First-principles data

CdHgSeTe in Pmm2, #25, +5.4% shear deformation between [001] and [010] by SevenNet-0 (machine-learned potential) → energy difference ΔE with respect to the unstrained lattice 4.155 meV per atom, shear stress component 0.749 GPa
Nb2O5 (niobium(V) oxide) in Pmmn, #59 by LAK → conduction-band effective mass 0.78 mₑ; vs expt.: Nb2O5 (α): electron mass 4 m_e (oxygen-deficient, n-type, Seebeck effect)